{"compound": "B₃P₂As", "space_group": "P3m1", "system": "(112̄0) surface plane, d_slab = 4.9 Å", "method": "WC", "remark": "doubtful", "work function [eV]": 5.54}
{"compound": "Cu₄As", "space_group": "I4/m", "system": "(110) surface plane, d_slab = 8.2 Å", "method": "HSE06 hybrid DFT", "work function [eV]": 5.30}
{"compound": "Y₃PtIn₃Sn₂", "system": "slab cut parallel to the (101̄0) plane, ca. 13 Å thick, in the ordered crystal's own setting, outermost Sn sites occupied by Si", "method": "HSE12s+SOC", "work function [eV]": 3.33}
{"compound": "IrRhAl₄", "space_group": "C2/m", "system": "(010) surface plane, d_slab = 5.4 Å", "method": "DFT (PBEsol)", "work function [eV]": 4.76}
{"compound": "CoNi2InSb", "space_group": "P-6m2", "system": "(11-20) surface, 8.2 Å film", "method": "optB88-vdW", "work function [eV]": 4.45}
{"compound": "IrPdSi₂", "space_group": "Pmc2₁", "system": "(010) surface plane, d_slab = 18.2 Å", "method": "r2SCAN+SOC", "work function [eV]": 4.32}
{"compound": "Ba₄SiGe", "space_group": "R3̄m", "system": "(101̄0) surface plane, d_slab = 9.6 Å", "method": "r2SCAN meta-GGA", "work function [eV]": 1.98}
{"compound": "TaNb3Ti2C6", "space_group": "C2/m", "system": "(100) surface, 9.3 Å film", "method": "DFT (PBEsol)", "work function [eV]": 3.91}
{"compound": "RhIn₂", "space_group": "Fm3̄m", "system": "(111) surface plane, d_slab = 14.5 Å", "method": "rMS-RPBEl", "work function [eV]": 3.92}
{"compound": "Nb₂W₈Mo", "space_group": "C2/m", "system": "(100) surface plane, d_slab = 15.6 Å", "method": "HSE12", "work function [eV]": 3.77}
{"compound": "Nb₄VC₅", "system": "slab cut parallel to the (110) plane, thickness ≈ 9 Å, indexed as {321} in the underlying cubic cell, Mo substituted for the outermost Nb", "method": "TM", "work function [eV]": 3.98}
{"compound": "SrFeO₂Cl", "space_group": "C2/m", "system": "(110) surface plane, d_slab = 10.8 Å", "method": "DFT-LDA", "remark": "not the ground state", "work function [eV]": 4.04}
{"compound": "CoNi2B", "space_group": "Cmcm", "system": "(110) surface, 10.3 Å film", "method": "r2SCAN meta-GGA", "remark": "doubtful", "work function [eV]": 4.71}
{"compound": "Nb₂O₂F₃", "space_group": "C2/c", "system": "(001) surface plane, d_slab = 5.4 Å", "method": "r2SCAN meta-GGA", "work function [eV]": 4.65}
{"compound": "V₈Al", "space_group": "I4/mmm", "system": "(110) surface plane, d_slab = 6.3 Å", "method": "WC", "work function [eV]": 4.77}
{"compound": "TaW₂SnS₈", "system": "Se substitutional on S (SeS) (next to 3 W) in a sheet, 1/32 substitution", "method": "r2SCAN+SOC", "work function [eV]": 5.94}